## Zn2SnO4 (P4122) with 25% of the Sn sites occupied by Ce (3.1×10²¹ cm⁻³), periodic dopants in charge state q = 0, undoped lattice parameters from r2SCAN, w/o SOC
LAK on r2SCAN geometries results
remark: not checked against measurements
theoretical centre of gravity of the impurity band in the band gap above the top of the valence band: 2.36 eV
theoretical E_bottom(in-gap impurity band) − EV: 2.35 eV
theoretical E_max(in-gap impurity band) − Ev: 2.37 eV
occupancy of the in-gap impurity band: 0.0 %
dopant (Ce) contribution to the in-gap defect band: 99 %
fraction of the in-gap impurity band localized on the nearest neighbors of Ce: 0.0 %

## GaN (P63mc) with F on 1.39% of the N sites (6.1×10²⁰ cm⁻³), periodic array of neutral dopants, at the undoped r2SCAN lattice, site symmetry m, no spin-orbit coupling
TASK on r2SCAN geometries results
remark: not checked against measurements; another form is close in energy, and other methods may prefer it
theoretical centre of gravity of the impurity band in the band gap above the top of the valence band: 1.45 eV
theoretical E_bottom(in-gap impurity band) − EV: 1.32 eV
theoretical E_max(in-gap impurity band) − Ev: 1.49 eV
occupancy of the in-gap impurity band: 100 %
dopant (F) contribution to the in-gap defect band: 8 %
fraction of the in-gap impurity band localized on the nearest neighbors of F: 43 %